| crystal | case | functional | remark | result |
|---|---|---|---|---|
| aminated monoclinic HfO2(001), with 3.8 bridging NH2 and 3.8 bridging OH per nm² | HfCl4 adsorbed on a full inhibitor layer of butanethiol (bound by BuSH + NH2* → C4H9S* + NH3; 3.8 per nm²), less one molecule per cell,, 1.06 nm² cell | transition-state theory on HSE06-D3(BJ)//r2SCAN+rVV10 | not checked against measurements; the slab has a lower form; with estimated vibrations | Arrhenius E_a for molecular desorption at 250 °C 2.44 eV; log10 of the first-order rate constant for molecular desorption in s⁻¹ at 150 °C -11.2; log10 of the first-order rate constant for molecular desorption in s⁻¹ at 250 °C -5.6; log10 of the first-order rate constant for molecular desorption in s⁻¹ at 350 °C -1.9 |
| bare Cu(100) slab | bis(ethylcyclopentadienyl)ruthenium adsorbed on a full inhibitor layer of (dimethylamino)trimethylsilane (bound by SiMe3(NMe2) → SiC5H14N* + ½ H2; 2.0 per nm²), less one molecule per cell,, 1.01 nm² of surface per supercell | transition-state theory on optB88-vdW//r2SCAN+rVV10 | not checked against measurements; crowded by its periodic images; with estimated vibrations | Arrhenius E_a for molecular desorption at 250 °C 1.08 eV; log10 of the first-order rate constant for molecular desorption in s⁻¹ at 150 °C 5.3; log10 of the first-order rate constant for molecular desorption in s⁻¹ at 250 °C 7.8; log10 of the first-order rate constant for molecular desorption in s⁻¹ at 350 °C 9.5 |
| bare Pt(111) slab | HfCl4 adsorbed on a full inhibitor layer of butylphosphonic acid (bound by BuPO3H2 → PC4H10O3* + ½ H2; 4.8 per nm²), 1.67 nm² of surface per supercell | transition-state theory on rev-vdW-DF2//r2SCAN+rVV10 | not checked against measurements; with estimated vibrations | Arrhenius E_a for molecular desorption at 250 °C 0.65 eV; log10 of the first-order rate constant for molecular desorption in s⁻¹ at 150 °C 9.4; log10 of the first-order rate constant for molecular desorption in s⁻¹ at 250 °C 10.9; log10 of the first-order rate constant for molecular desorption in s⁻¹ at 350 °C 11.9 |
| pristine RuO2(110) | tetrakis(dimethylamido)hafnium adsorbed, 1.18 nm² of surface per supercell | transition-state theory on optB88-vdW//r2SCAN+rVV10 | not checked against measurements; its electronic state is in doubt; r2SCAN+rVV10's magnetism here may be an artefact | Arrhenius E_a for molecular desorption at 250 °C 4.29 eV; log10 of the first-order rate constant for molecular desorption in s⁻¹ at 150 °C -26.8; log10 of the first-order rate constant for molecular desorption in s⁻¹ at 250 °C -17.1; log10 of the first-order rate constant for molecular desorption in s⁻¹ at 350 °C -10.5; log10 of the first-order rate constant for molecular desorption in s⁻¹ at 450 °C -5.7 |
| amorphous Al2O3 with 7.2 OH/nm² | MoCl5 adsorbed on a full inhibitor layer of pinacolborane (bound by HBpin + H* → BC6H12O2* + H2; 2.7 per nm²), less one molecule per cell,, 1.11 nm² of surface per supercell | transition-state theory on r2SCAN+rVV10 | not checked against measurements; one patch of a glass that a learned potential made; the slab has a lower form; with estimated vibrations | Arrhenius E_a for molecular desorption at 400 °C 1.35 eV; log10(ν_des / s⁻¹) for desorption of the intact molecule at 400 °C 19.0; log10 of the first-order rate constant for molecular desorption in s⁻¹ at 250 °C 6.0; log10 of the first-order rate constant for molecular desorption in s⁻¹ at 400 °C 8.9; log10 of the first-order rate constant for molecular desorption in s⁻¹ at 550 °C 10.8 |
| a-Si3N4 with an areal density of 4.3 per nm² for NH2 and 4.3 per nm² for NH | HfCl4 adsorbed on a full inhibitor layer of pinacolborane (bound by HBpin + H* → BC6H12O2* + H2; 1.7 per nm²), less one molecule per cell,, 1.16 nm² of surface per supercell | transition-state theory on r2SCAN+rVV10 | not checked against measurements; one patch of a glass that a learned potential made; the slab has a lower form; with estimated vibrations | Arrhenius E_a for molecular desorption at 250 °C 2.06 eV; log10(ν_des / s⁻¹) for desorption of the intact molecule at 250 °C 19.2; log10 of the first-order rate constant for molecular desorption in s⁻¹ at 150 °C -5.4; log10 of the first-order rate constant for molecular desorption in s⁻¹ at 250 °C -0.7; log10 of the first-order rate constant for molecular desorption in s⁻¹ at 350 °C 2.5 |
| α-cristobalite SiO2(101) slab terminated by single silanols at a coverage of 4.9 nm⁻² | (1-ethyl-1,4-cyclohexadiene)(ethylbenzene)ruthenium adsorbed, 1.63 nm² of surface per supercell | transition-state theory on rev-vdW-DF2//r2SCAN+rVV10 | not checked against measurements | Arrhenius E_a for molecular desorption at 250 °C 0.71 eV; log10 of the first-order rate constant for molecular desorption in s⁻¹ at 150 °C 10.2; log10 of the first-order rate constant for molecular desorption in s⁻¹ at 250 °C 11.8; log10 of the first-order rate constant for molecular desorption in s⁻¹ at 350 °C 12.9 |
| clean c-TaN(100), distorted | HfCl4 adsorbed on a full inhibitor layer of 3-hexyne (bound by hexyne → C6H9* + ½ H2; 3.2 per nm²), less one molecule per cell,, 1.54 nm² of surface per supercell | transition-state theory on r2SCAN+rVV10 | not checked against measurements; it binds more strongly between the inhibitors; its electronic state is in doubt; the ideal slab's distortion is peculiar to this cell; with estimated vibrations | Arrhenius E_a for molecular desorption at 250 °C 1.11 eV; log10(ν_des / s⁻¹) for desorption of the intact molecule at 250 °C 18.0; log10 of the first-order rate constant for molecular desorption in s⁻¹ at 150 °C 4.8; log10 of the first-order rate constant for molecular desorption in s⁻¹ at 250 °C 7.3; log10 of the first-order rate constant for molecular desorption in s⁻¹ at 350 °C 9.0 |
| pristine TiN(100) | MoCl5 adsorbed on a full inhibitor layer of ethanethiol (bound by EtSH → C2H5S* + ½ H2; 5.0 per nm²), less one molecule per cell,, 1.78 nm² of surface per supercell | transition-state theory on rev-vdW-DF2//r2SCAN+rVV10 | not checked against measurements; with estimated vibrations | Arrhenius E_a for molecular desorption at 400 °C 2.95 eV; log10 of the first-order rate constant for molecular desorption in s⁻¹ at 250 °C -9.2; log10 of the first-order rate constant for molecular desorption in s⁻¹ at 400 °C -2.8; log10 of the first-order rate constant for molecular desorption in s⁻¹ at 550 °C 1.2 |
| bare W(110) | triisobutylaluminium adsorbed on a full inhibitor layer of aniline (bound by aniline → C6H6N* + ½ H2; 2.7 per nm²), 1.48 nm² cell | transition-state theory on r2SCAN+rVV10 | not checked against measurements; with estimated vibrations | Arrhenius E_a for molecular desorption at 250 °C 1.55 eV; log10(ν_des / s⁻¹) for desorption of the intact molecule at 250 °C 20.7; log10 of the first-order rate constant for molecular desorption in s⁻¹ at 150 °C 2.2; log10 of the first-order rate constant for molecular desorption in s⁻¹ at 250 °C 5.8; log10 of the first-order rate constant for molecular desorption in s⁻¹ at 350 °C 8.2 |
| hydroxylated rutile SnO2(110), with 4.7 terminal OH and 4.7 bridging OH per nm² | bis(ethylcyclopentadienyl)ruthenium adsorbed on a full inhibitor layer of (dimethylamino)trimethylsilane (bound by SiMe3(NMe2) + H* → SiC3H9* + C2H7N; 2.3 per nm²), less one molecule per cell,, 1.29 nm² cell | transition-state theory on rev-vdW-DF2//r2SCAN+rVV10 | not checked against measurements; sensitive to the slab's thickness; with estimated vibrations | Arrhenius E_a for molecular desorption at 250 °C 0.80 eV; log10 of the first-order rate constant for molecular desorption in s⁻¹ at 150 °C 8.7; log10 of the first-order rate constant for molecular desorption in s⁻¹ at 250 °C 10.5; log10 of the first-order rate constant for molecular desorption in s⁻¹ at 350 °C 11.8 |
| a-MoO3 with 4.1 OH/nm² (Mo native oxide model) | tricarbonyl(trimethylenemethane)ruthenium adsorbed on a full inhibitor layer of pyridine (bound by pyridine → C5H4N* + H*; 2.0 per nm²), less one molecule per cell,, 1.46 nm² of surface per supercell | transition-state theory on rev-vdW-DF2//r2SCAN+rVV10 | not checked against measurements; one patch of a glass that a learned potential made; with estimated vibrations | Arrhenius E_a for molecular desorption at 250 °C 0.55 eV; log10 of the first-order rate constant for molecular desorption in s⁻¹ at 150 °C 11.0; log10 of the first-order rate constant for molecular desorption in s⁻¹ at 250 °C 12.3 |